Task: estimate the DFT-r2SCAN result for ThIr3B2 [P6/mmm].
Answer: net magnetization 0.00 μB per atom

Q: What does r²SCAN+U give for Ag2CoF6 [P42/mnm]?
A: The Ag-4d N(E_F) per eV per Ag atom is 1.20, the Co-3d N(E_F) per eV per Co atom is 0.054 and the F-2p N(E_F) per eV per F atom is 0.18.

Q: What does DFT-r2SCAN give for Y8S7 [Fm-3m]?
A: The interband ε_2 at 0.5 eV is 95, the interband ε_2 at 0.75 eV is 55, the interband ε_2 at 1 eV is 32, the interband ε_2 at 1.25 eV is 20, the interband ε_2 at 1.5 eV is 12 and the interband ε_2 at 2 eV is 6.0.

Q: What does r²SCAN+U give for PbFePuO6 [P-31c]?
A: The hull distance is 177 meV per atom and the theoretical density is 7.57 g/cm3.

Q: What does DFT-r2SCAN give for CuZn [Pnma]?
A: The Drude plasma frequency is 8.86 eV, the r.m.s. Fermi speed is 11.5 ×10⁵ m/s, the ρλ is 7.58 ×10⁻¹⁶ Ω m², the ω_p,min is 8.37 eV, the ω_p,max is 9.64 eV and the resistivity scaling figure of merit ρλ for the best axis is 6.86 ×10⁻¹⁶ Ω m².

Q: What does DFT-r2SCAN give for Ba4Cu3Ag [Pmm2]?
A: The real part of the dielectric function at 633 nm is -7.2 and the imaginary part of the dielectric function at 633 nm is 9.8.

Q: What does r²SCAN+rVV10 give for AgRe2O8 [P-1]?
A: The Ag 4d electron count per atom (filled states) is 9.3, the centre of gravity of the occupied Ag 4d states with respect to the top of the valence band is -2.76 eV, the Re 5d electron count per atom (filled states) is 3.9, the centre of gravity of the occupied Re 5d states with respect to the top of the valence band is -4.92 eV, the O 2p electron count per atom (filled states) is 4.7 and the centre of gravity of the occupied O 2p states with respect to the top of the valence band is -2.86 eV.

Q: What does DFT-r2SCAN give for Ti2Ta4Ge3C3 [C2/c]?
A: The ρλ figure of merit along the worst transport axis is 20.3 ×10⁻¹⁶ Ω m².